Ti$_4$Mo in I4/m by r²SCAN → volume 16.9 Å³ per atom